First-principles data

Task: estimate the r2SCAN+rVV10 result for orthorhombic Ba2SnSb3(100) surface (#62).
Answer: workfunction 3.69 eV

Task: estimate the r²SCAN result for monoclinic Sr5LaO6(10-1) surface (#12).
Answer: surface energy 0.47 J m-2